[r²SCAN+U] Ac6PuO12 [R-3]: calculated least direct gap = 1.44 eV, calculated band gap with spin-orbit coupling = 1.35 eV
[r²SCAN+rVV10] Bi-IV [Cmce]: electrons per atom (filled shells, Bi 6s) = 1.9, band centre from the Fermi level (filled shells, Bi 6s) = -10.88 eV, electrons per atom (filled shells, Bi 6p) = 3.0, band centre from the Fermi level (filled shells, Bi 6p) = -2.77 eV